Computed values

According to DFT-r2SCAN, Be2Po3Zn (Fdd2) has a total magnetic moment per atom of 0.00 μB per atom.